Computed values

Calculations on Ge3 Si3 Ti10 [No. 189] with r2SCAN meta-GGA yield an imaginary part of the dielectric constant due to interband transitions at 3 eV of 10 and an imaginary part of the dielectric constant due to interband transitions at 5 eV of 8.9.
With r2SCAN+rVV10, we obtain for Ca1 Sc1 Te2 [No. 166] an imaginary part of the dielectric constant due to interband transitions at 0.5 eV of 1.1, an imaginary part of the dielectric constant due to interband transitions at 0.75 eV of 0.88, an imaginary part of the dielectric constant due to interband transitions at 1 eV of 3.3, an imaginary part of the dielectric constant due to interband transitions at 1.25 eV of 5.5, an imaginary part of the dielectric constant due to interband transitions at 1.5 eV of 3.2 and an imaginary part of the dielectric constant due to interband transitions at 2 eV of 2.2.
Calculations on La2Pt3Zn [Fmmm] with r2SCAN meta-GGA yield an imaginary part of the dielectric constant due to interband transitions at 0.5 eV of 60, an imaginary part of the dielectric constant due to interband transitions at 0.75 eV of 32, an imaginary part of the dielectric constant due to interband transitions at 1 eV of 23, an imaginary part of the dielectric constant due to interband transitions at 1.25 eV of 18, an imaginary part of the dielectric constant due to interband transitions at 1.5 eV of 16 and an imaginary part of the dielectric constant due to interband transitions at 2 eV of 14.
With r2SCAN meta-GGA, we obtain for Ba2 Cu1 Ga1 Zn6 [No. 166] an imaginary part of the dielectric constant due to interband transitions at 0.5 eV of 84, an imaginary part of the dielectric constant due to interband transitions at 0.75 eV of 64, an imaginary part of the dielectric constant due to interband transitions at 1 eV of 39, an imaginary part of the dielectric constant due to interband transitions at 1.25 eV of 29, an imaginary part of the dielectric constant due to interband transitions at 1.5 eV of 29 and an imaginary part of the dielectric constant due to interband transitions at 2 eV of 19.